Calculated properties

| formula | space group | system | method | remark | result |
|---|---|---|---|---|---|
| polar orthorhombic Hf0.5Zr0.5O2 (space group 29) with cation-site Mg at 3.12% and compensating O vacancies on 1.56% of the O sublattice | - | (001) film, -3% biaxial strain, Zr16Hf15MgO63 SQS cell, homogeneous polarization switching via Pbcm with O crossing the cation planes | HSE06 on r²SCAN+rVV10 geometries | not checked against measurements | switching barrier Eb 120.5 meV per formula unit |
| gadolinium- and scandium-doped Pca2_1 ZrO2 with the two dopants on 3.12% and 3.12% of the cation sites respectively and 1.56% of the O sites vacant for charge compensation | - | zero stress, single Zr30GdScO63 SQS cell, homogeneous polarization switching with polar and spacer layers interchanged | HSE06 on r²SCAN+rVV10 geometries | not checked against measurements | switching barrier Eb 35.2 meV per formula unit |
| transition state of the gas-phase reaction HfCpCl3 + Si(OH)(OSiH3)3 → Hf(OSi(OSiH3)3)CpCl2 + HCl | - | singlet path; second reactant: a molecular model of a lone silanol; surface modeled: silica | ωB97X-D3(BJ) | - | H-Cl distance (forming bond) 1.40 Å; Mayer bond index for the forming H-Cl bond 0.72 |
| platinum | No. 225 | H bound to a monovacancy, H coordinated by 3 Pt | r²SCAN | run without spin, though r2SCAN would give the crystal moments | H Bader charge 0.02 e; V_Bader(H) 3.3 Å^3 |
| the reaction SiH* → H* + Si* on Ru(10-11) | - | - | harmonic transition-state theory on r²SCAN+rVV10//rev-vdW-DF2 | the same calculation in rev-vdW-DF2 missed its lab check on barriers; the saddle is mainly another motion than the bond's breaking | lg(k_fwd/s⁻¹) at 200 °C 8.1; lg(k_fwd/s⁻¹) at 300 °C 9.0; lg(k_fwd/s⁻¹) at 400 °C 9.6; log10(k_rev/s⁻¹) at 300 °C, per site at unit coverages 5.3 |
| clean Si(001)-2×1 | - | band of the bend of SiH bonded to Ge and two Si (2 modes per cell) at the reacting site after the step SiH3CH3(g) → SiH2CH3* + H* (at the two atoms of one dimer (bare Si and bare Ge)), 2.4 nm² cell | r²SCAN+rVV10 | the product may have lower forms | harmonic wavenumber of the lowest mode in the band 606 cm-1; ν̃_harm of the band's highest-wavenumber component 623 cm-1 |
| amorphous InGaZnO4 | - | O atom (neighbours Ga at 1.83 Å (which has 5 O), In at 2.08 Å (6 O), In at 2.25 Å (6 O)), defect-free, quenched sample 3, 1 eV broadening, energy scale calibrated to ZnO's measured peak | LAK with a full core hole on r²SCAN geometries | not checked against measurements; a learned potential made the glass | absolute height of the 1st of 3 peaks in the oxygen K-edge absorption spectrum 1.20 Mb; cross section at the 2nd of 3 maxima in the O K-edge NEXAFS 0.56 Mb; absolute height of the 3rd of 3 oxygen K-edge absorption peaks 0.59 Mb |
| iridium | No. 225 | self-supporting film (orientation (100), thickness 1.35 nm), number of atomic layers: 7, T: 300 K, transport axis: [011] | PBEsol + non-self-consistent spin-orbit coupling on rescaled r²SCAN geometries | not checked against measurements | ballistic conductance per unit width for a Fermi level shift of -0.2 eV 27.6 G₀/nm; ballistic conductance per unit width for a Fermi level shift of -0.1 eV 25.9 G₀/nm; ballistic conductance per unit width for a Fermi level shift of +0.1 eV 26.3 G₀/nm; ballistic conductance per unit width for a Fermi level shift of +0.2 eV 26.5 G₀/nm |